W on Ir(110) in pseudomorphic registry was studied in r2SCAN+rVV10 (remark: this method missed its lab check on wetting), where its energy per atom to add monolayer 1 from the unstrained bulk metal (negative if it wets) equals -0.11 eV, its energy per atom to add monolayer 2 from the unstrained bulk metal equals 0.59 eV, its energy per atom to add monolayer 3 from the unstrained bulk metal equals 0.33 eV, its change in surface energy from the first monolayer, against the bulk metal equals -0.17 J/m², its binding energy per atom of the first monolayer against free atoms (positive if bound) equals 8.46 eV and its energy per atom to bury the first monolayer under the substrate's top layer equals -0.72 eV.